BaPb$_2$F$_6$ (P$\bar{3}$m1, trigonal)
functional: hybrid DFT (HSE06)
calculated E$_g$: 6.1 eV